r2SCAN+rVV10 predicts that Ti$_3$Al$_2$ (R$\bar{3}$m) has a density of states within about 0.4 eV of the Fermi energy of 0.624 states/eV per atom, a spin polarization ratio near the Fermi energy of -10.34 % and a maximum spin magnetic moment on a single atom of 0.844 μB. optB88-vdW predicts that an Y$_{Sc}$ center (next to 12 Ga) in Sc$_3$Cu$_2$Ga$_9$ (Immm) (dopant: Y, 16.7%) has a density of states within about 0.4 eV of the Fermi energy of 0.356 states/eV per atom. hybrid DFT (HSE06) predicts that RhPt$_2$Bi$_4$ (C2/m) has a density of states within about 0.4 eV of the Fermi energy of 0.393 states/eV per atom. DFT (r2SCAN) predicts that a neutral Hf-on-Zr antisite in HfZrRuRh (F-43m) (32-atom cell) has a density of states within about 0.4 eV of the Fermi energy of 0.732 states/eV per atom. WC gives Mg3LaAl8 (P3m1) a density of states within about 0.4 eV of the Fermi energy of 0.424 states/eV per atom. DFT (LDA) predicts that MoNi$_5$ (F$\bar{4}$3m) has a density of states within about 0.4 eV of the Fermi energy of 1.000 states/eV per atom. DFT (r2SCAN) predicts that AlB2-type ZrB2 (P6/mmm) has a density of states within about 0.4 eV of the Fermi energy of 0.098 states/eV per atom. r2SCAN-L predicts that a neutral N interstitial in Hf8CN7 (P2/m) (32-atom cell) has a density of states within about 0.4 eV of the Fermi energy of 0.221 states/eV per atom. DFT (r2SCAN) predicts that a neutral V$_{Pt}$ center (site 3 of 4) in Hf$_2$Pt$_9$Bi (P4/mmm) (24-atom supercell) has a density of states within about 0.4 eV of the Fermi energy of 0.396 states/eV per atom. hybrid DFT (HSE06) gives MoPtNi2 (Pnma) a density of states within about 0.4 eV of the Fermi energy of 0.514 states/eV per atom. DFT (r2SCAN) predicts that NiSnSb (R$\bar{3}$m) has a density of states within about 0.4 eV of the Fermi energy of 0.479 states/eV per atom. HISS predicts that Fe5AgPt3Ni (Pmm2) has a density of states within about 0.4 eV of the Fermi energy of 0.281 states/eV per atom, a spin polarization ratio near the Fermi energy of -36.69 % and a maximum spin magnetic moment on a single atom of 3.534 μB. DFT (r2SCAN) gives a neutral Nb$_{Ta}$ center (next to 6 Mo, 2 Nb and 6 Ta) in Ta$_4$NbMo$_3$ (Pmmm) (32-atom supercell) a density of states within about 0.4 eV of the Fermi energy of 0.917 states/eV per atom. rev-vdW-DF2 predicts that Ti5Si3 (P63/mcm) has a density of states within about 0.4 eV of the Fermi energy of 0.715 states/eV per atom. optB88-vdW predicts that a W$_{Mo}$ center in V$_2$MoAl (P4$_2$/mmc) (dopant: W, 25%) has a density of states within about 0.4 eV of the Fermi energy of 1.173 states/eV per atom. DFT (PBEsol) gives TaIr$_3$Al$_2$ (P4/mmm) a density of states within about 0.4 eV of the Fermi energy of 0.300 states/eV per atom. HSE06+D3(BJ) predicts that a neutral Vac$_{S}$ center (site 1 of 3) in VSnS$_3$Te (P3m1) (24-atom supercell) (remark: doubtful: the cell, or its vacuum, may be too small for this result) has a density of states within about 0.4 eV of the Fermi energy of 0.107 states/eV per atom, a spin polarization ratio near the Fermi energy of 20.32 %, a total spin magnetic moment of the cell of 4 μB and a maximum spin magnetic moment on a single atom of 1.771 μB. r2SCAN+SOC gives a neutral V$_{Sn}$ center in Mg$_3$Ag$_3$Sn (P6$_3$/m) (28-atom supercell) a density of states within about 0.4 eV of the Fermi energy of 0.312 states/eV per atom. hybrid DFT (HSE06) predicts that a Pb$_{Al}$ center (site 3 of 3) in HfNi$_4$Al$_3$ (P4/mmm) (site fraction 1/12) has a density of states within about 0.4 eV of the Fermi energy of 0.370 states/eV per atom. r2SCAN+SOC predicts that Mg substituting for Sn in PtCuZn3Sn2 (P63/mmc) (1 in 12) has a density of states within about 0.4 eV of the Fermi energy of 0.239 states/eV per atom. DFT (PBEsol) predicts that a neutral V$_{Se}$ center (6-fold site) in a sheet of In$_3$Se$_4$ (28-atom supercell) has a density of states within about 0.4 eV of the Fermi energy of 0.172 states/eV per atom. vdW-DF-cx gives TiWAl6 (C2/m) a density of states within about 0.4 eV of the Fermi energy of 0.306 states/eV per atom. hybrid DFT (HSE06) gives Nb substituting for Pt in L12 CrPt3 (Pm-3m) (1 in 24) a density of states within about 0.4 eV of the Fermi energy of 0.536 states/eV per atom, a spin polarization ratio near the Fermi energy of 22.01 %, a total spin magnetic moment of the cell of 29.13 μB and a maximum spin magnetic moment on a single atom of 3.409 μB. hybrid DFT (HSE06) gives CaNi$_5$Al$_7$ (Imm2) a density of states within about 0.4 eV of the Fermi energy of 0.330 states/eV per atom.